Simulation summary

Within r²SCAN, Pb7CuSn24Te32 [R3m, #160] is found to have an average volume per atom of 33.3 Å^3/atom.

HfCuSiAs (1 1 1) [P4/nmm, #129] was studied in r²SCAN, where its surface energy per unit area equals 1.52 J m⁻².